Calculated properties

Task: estimate the r²SCAN result for Si7C (P-4m2).
Answer: lattice constant a 3.649 angstrom, c-axis length 10.43 angstrom, theoretical density 2.495 g/cm³, avg. NN distance rNN 2.217 angstrom, distance from carbon to the closest atom in its first coordination shell 2.076 angstrom and maximum first-shell bond length around carbon 2.076 angstrom

Task: estimate the r²SCAN result for tetragonal WPd2Ag (P4/mmm, no. 123) (ε_biax = +0.75% in the (001) plane).
Answer: mean atomic volume 15.6 A^3/atom

Q: What does PBEsol give for orthorhombic TaTi3Si4 (Pmm2, no. 25)?
A: The lowest Γ-point phonon frequency excluding acoustic modes (imaginary reported as negative) is 104.5 cm⁻¹.

Q: What does r²SCAN give for orthorhombic BaCaZnBi2 (Cmc21, no. 36) (ε_biax = +0.5% in the (001) plane)?
A: The maximum first-shell bond length around calcium is 3.287 angstrom and the lattice strain perpendicular to the (001) planes is -0.317 %.

Q: What does r²SCAN give for monoclinic Rb2CaThTe4 (P2/m, no. 10)?
A: The me* is 0.72 mₑ.

Task: estimate the SevenNet-0 (machine-learned potential) result for rhombohedral RbYIn2F6 (R3, no. 146).
Answer: bulk modulus K 11 GPa

Task: estimate the vdW-DF-cx result for tetragonal LaYV2O8 (I-4m2, no. 119).
Answer: me* 1.12 mₑ

Q: What does HSE06 give for rhombohedral KBiSSe (R3m, no. 160)?
A: The calculated bandgap energy is 1.93 eV.

Task: estimate the LDA result for tetragonal ZrTiPt2Si2 (P-4m2, no. 115) (ε_biax = -1.5% in the (001) plane).
Answer: calculated minimum direct energy gap 1.057 eV

Task: estimate the PBEsol result for tetragonal NiZnAl (P42/mmc, no. 131).
Answer: E_form -0.33 eV/atom

Task: estimate the MACE-MPA-0 (machine-learned potential) result for trigonal VWSi2C4 (P3m1, no. 156).
Answer: lowest Γ-point phonon frequency excluding acoustic modes (imaginary reported as negative) 64.47 cm⁻¹

Q: What does r2SCAN+SOC give for SrZrCu2Zn2 (P-3m1)?
A: The density of states within about 0.2 eV of the Fermi energy is 0.628 states/eV per atom.

Q: What does r²SCAN give for tetragonal Fe2AgAl3 (P4/mmm, no. 123)?
A: The net spin moment is 0.17 μ_B/atom.

Q: What does LDA give for SrBiAsO6 (P312) (remark: without LO-TO splitting)?
A: The top zone-centre optical mode is 657 cm⁻¹.

Q: What does TPSS give for trigonal Y6O (P-31m, no. 162) (at the lattice parameters of Sc6O)?
A: The density of states within about 0.2 eV of the Fermi energy is 1.083 states/eV per atom.

Task: estimate the HISS+SOC result for tetragonal Nb2Al3 (P4/m, no. 83) (at the lattice parameters of Zr2Al3).
Answer: density of states within about 0.2 eV of the Fermi energy 0.414 states/eV per atom

Task: estimate the evGW@r2SCAN result for stannite Cu2CdSiTe4.
Answer: calculated bandgap energy 1.20 eV

Q: What does mBEEF give for hexagonal AuCuGa2O4 (P-6m2, no. 187) (remark: doubtful: the cell isn't fully relaxed)?
A: The mean atomic volume is 11.5 A^3/atom.

Q: What does PET-OMat-S (machine-learned potential) give for orthorhombic ScRuGa (Imma, no. 74) (remark: without LO-TO splitting)?
A: The top zone-centre optical mode is 323 cm⁻¹.

Q: What does r2SCAN+D3(BJ) give for monoclinic Al2Se5 (C2/m, no. 12) (uniaxial strain ε = -3% along [010])?
A: The lowest Γ-point phonon frequency excluding acoustic modes (imaginary reported as negative) is 22.56 cm⁻¹.

Q: What does r2SCAN+rVV10 give for rhombohedral OsTlCl6 (R-3m, no. 166) (remark: doubtful)?
A: The me* is 3.53 mₑ.

Q: What does r²SCAN give for SrCu2O2 (I41/amd) (-1% uniaxial strain along [001])?
A: The lowest Γ-point phonon frequency excluding acoustic modes (imaginary reported as negative) is 49.87 cm⁻¹, the average κL at room temperature is 2.452 W/mK, the κL (⊥ c, 300 K) is 2.297 W/mK, the c-axis component of the lattice thermal conductivity tensor at room temperature is 2.761 W/mK and the mean phonon thermal conductivity κph at room temperature, excluding phonon-isotope scattering is 2.463 W/mK.

Task: estimate the HSE06 result for orthorhombic BaLa (Cmmm, no. 65).
Answer: E_form 0.22 eV/atom

Q: What does LDA give for orthorhombic RuW3O8 (Immm, no. 71)?
A: The mean atomic volume is 10.7 A^3/atom.